When Cd$_{4}$ZnHgTe$_{6}$ (space group Pm) is calculated with Stillinger-Weber (force field), the shear sound speed (polycrystalline) is 1.756 km s⁻¹ and the θ$_{D}$ from the mean sound velocity is 182.5 K.
We ran MACE-MPA-0 (machine-learned potential) on ordered Mg$_{0.5}$Zn$_{0.25}$Cd$_{0.25}$WO$_{4}$ (space group C2) and found that its shear sound speed (polycrystalline) is 2.721 km s⁻¹ and its θ$_{D}$ from the mean sound velocity is 395.9 K.
We ran SevenNet-0+D3(BJ) (machine-learned potential) on ordered TiSn$_{0.5}$Si$_{1.5}$O$_{6}$ (space group P1) and found that its shear sound speed (polycrystalline) is 2.372 km s⁻¹ and its θ$_{D}$ from the mean sound velocity is 312.1 K.
When Hf$_{3}$SnGe$_{2}$Si$_{2}$O$_{16}$ (space group C2) is calculated with SevenNet-l3i5 (machine-learned potential), the shear sound speed (polycrystalline) is 3.169 km s⁻¹ and the θ$_{D}$ from the mean sound velocity is 487.1 K.
We ran MACE-MPA-0 (machine-learned potential) on Na4Mg4Sb3P (space group Cm) and found that its shear sound speed (polycrystalline) is 2.120 km s⁻¹ and its θ$_{D}$ from the mean sound velocity is 224.5 K.
We ran PET-OMAD-S (machine-learned potential) on ordered Zn$_{0.25}$Cd$_{0.75}$P$_{2}$ (space group C222) and found that its shear sound speed (polycrystalline) is 2.540 km s⁻¹ and its θ$_{D}$ from the mean sound velocity is 306.3 K.
When ordered Sn$_{0.375}$Si$_{0.125}$Ge$_{0.5}$ (space group P$\bar{4}$3m) is calculated with GFN1-xTB (tight binding), the shear sound speed (polycrystalline) is 2.128 km s⁻¹ and the θ$_{D}$ from the mean sound velocity is 238.2 K.
When Cs$_{4}$MnCoS$_{4}$ (space group I222) is calculated with MACE-MPA-0 (machine-learned potential), the shear sound speed (polycrystalline) is 1.356 km s⁻¹ and the θ$_{D}$ from the mean sound velocity is 140.8 K.